Compound, Space group, System, Theory, Remark, Result
SrB₄O₇ (strontium tetraborate), Pmn2₁, "Ge_B defect (site 2 of 2), 1 in 16", PBEsol, doubtful: the cell isn't fully relaxed, net magnetic moment of the simulation cell (spin only) 1 Bohr magnetons; maximum site-projected spin moment 0.170 Bohr magnetons
WMoPt₂, P4/mmm, "Vac_Mo× defect, 32-atom cell, from the pure elements", SOGGA, doubtful: it includes the strain energy of another functional's geometry, formation enthalpy 2.23 eV
Hf6AlN, R-3, "(11-20) surface, 8.3 Å film", r2SCAN, -, D(E) averaged from about 0.2 eV below to about 0.2 eV above EF 0.855 states/eV per atom
TiVO₄(001) surface, C2/m, 6.2 Å film, AM05, -, calculated Eg 0.00 eV